Simulation summary

Calculations on Ca₃Ga₃Sn₂VO₁₄ (P321) (constrained to the Ca₃Al₃Sn₂VO₁₄ lattice) with HSE yield an optical absorption threshold at 10 per micron of 3.705 eV, a reflectance at 589 nm of 11.79 %, a refractive index at a wavelength of 589 nm of 2.046, a refractive index at a wavelength of 193 nm of 2.054 and a k at 193 nm of 0.676.
With r²SCAN, we obtain for Li2YAsO4 (P2/m) an optical absorption threshold at 10 per micron of 3.922 eV, a reflectance at 589 nm of 17.75 %, a refractive index at a wavelength of 589 nm of 2.456, a k at 589 nm of 0.000, a refractive index at a wavelength of 193 nm of 2.247 and a k at 193 nm of 1.333.
Calculations on Mg₂HgZnS₄ (Cm) (+3% equibiaxial strain in (010)) with GGA-PBEsol yield an optical absorption threshold at 10 per micron of 2.538 eV, a reflectance at 589 nm of 21.79 %, a refractive index at a wavelength of 589 nm of 2.702, a k at 589 nm of 0.340, a refractive index at a wavelength of 193 nm of 2.215 and a k at 193 nm of 1.506.
With BEEF-vdW, we obtain for Ag₂BiSbS₂Cl₄ (Amm2) an optical absorption threshold at 10 per micron of 2.442 eV, a reflectance at 589 nm of 27.57 %, a refractive index at a wavelength of 589 nm of 3.206, a k at 589 nm of 0.129, a refractive index at a wavelength of 193 nm of 1.518 and a k at 193 nm of 1.503.
In the lab, unstrained AgGaSe2 (chalcopyrite, I-42d) shows a refractive index of 2.6 (mid-infrared). With GGA-PBEsol, we obtain for chalcopyrite silver selenogallate (shear strain of +3.38% between the [001] and [110] directions) an optical absorption threshold at 10 per micron of 1.772 eV, a reflectance at 589 nm of 34.91 %, a refractive index at a wavelength of 589 nm of 3.549, a refractive index at a wavelength of 193 nm of 1.845 and a k at 193 nm of 2.098.
Calculations on CaHF (calcium fluoride hydride) (P4̄3m) with GGA-PBEsol yield an optical absorption threshold at 10 per micron of 3.646 eV, a reflectance at 589 nm of 8.815 %, a refractive index at a wavelength of 589 nm of 1.845, a k at 589 nm of 0.000, a refractive index at a wavelength of 193 nm of 1.708 and a k at 193 nm of 1.136.
Calculations on AuZnI3 (C2/m) with rev-vdW-DF2 (remark: doubtful: the cell's symmetry or starting geometry may have kept it from a lower structure) yield an optical absorption threshold at 10 per micron of 1.613 eV, a reflectance at 589 nm of 24.83 %, a refractive index at a wavelength of 589 nm of 2.805, a k at 589 nm of 0.670, a refractive index at a wavelength of 193 nm of 1.922 and a k at 193 nm of 1.600.
Experiment gives unstrained AgGaS2 (chalcopyrite, I-42d) a refractive index of 2.32. With GGA-PBEsol, we obtain for chalcopyrite silver gallium disulfide (I4̄2d) (+2.4% equibiaxial strain in (100)) an optical absorption threshold at 10 per micron of 2.353 eV, a reflectance at 589 nm of 27.09 %, a refractive index at a wavelength of 589 nm of 3.134, a k at 589 nm of 0.323, a refractive index at a wavelength of 193 nm of 2.384 and a k at 193 nm of 1.929.
Calculations on In2Al6Sb5As3 (P3m1) with r²SCAN+rVV10 yield an optical absorption threshold at 10 per micron of 2.466 eV, a reflectance at 589 nm of 34.26 %, a refractive index at a wavelength of 589 nm of 3.810, a k at 589 nm of 0.212, a refractive index at a wavelength of 193 nm of 1.066 and a k at 193 nm of 2.397.
Calculations on Al₄As₃Sb (I2₁2₁2₁) with r²SCAN yield an optical absorption threshold at 10 per micron of 2.842 eV, a reflectance at 589 nm of 30.23 %, a refractive index at a wavelength of 589 nm of 3.441, a k at 589 nm of 0.062, a refractive index at a wavelength of 193 nm of 1.238 and a k at 193 nm of 2.603.
With r²SCAN+D3(BJ), we obtain for Ga₆As₃P₂Sb (Cm) an optical absorption threshold at 10 per micron of 1.710 eV, a reflectance at 589 nm of 42.06 %, a refractive index at a wavelength of 589 nm of 4.378, a k at 589 nm of 1.141, a refractive index at a wavelength of 193 nm of 1.216 and a k at 193 nm of 2.591.
Calculations on Tl₄CdHgSi₂Se₈ (P4̄2m) with GW (G₀W₀@r²SCAN) yield an optical absorption threshold at 10 per micron of 2.625 eV, a reflectance at 589 nm of 27.15 %, a refractive index at a wavelength of 589 nm of 3.176, a refractive index at a wavelength of 193 nm of 1.805 and a k at 193 nm of 2.000.